First-principles data

At the transition-state theory on rev-vdW-DF2//r²SCAN+rVV10 (no better than guessing on published processes) level, the initial uptake of TiBr4 with no inhibitor on bare Ru(0001) surface relative to amorphous SiO2 with 4.1 OH nm⁻² (precursor pressure of 10 Pa) (remark: this method missed its lab check on sticking probabilities; first steps on ideal surfaces, not a film's selectivity; one patch of a glass that a learned potential made; the reference surface relaxed to a lower form; the slab has a lower form; this approach missed its lab check on selectivity; uptake on Ru(0001) may be too high; uptake on SiO2 is rough) shows a log10 of the uptake rate on Ru(0001) over that on SiO2 (250 °C) of 4.0, a log10 of the uptake rate on Ru(0001) over that on SiO2 (400 °C) of 4.2 and a log10 of the uptake rate on Ru(0001) over that on SiO2 (550 °C) of 4.2.